Simulation summary

Task: estimate the ωB97M-V//r2SCAN+rVV10 result for a neutral Y atom on Ga's site in hydrogen-terminated GaN(000-1) surface (three out of four top-layer atoms carry H, 1.05 nm² simulation cell) (remark: r2SCAN+rVV10 missed its lab check).
Answer: segregation energy from the sixth atomic layer to the second atomic layer (negative if favourable) -0.26 eV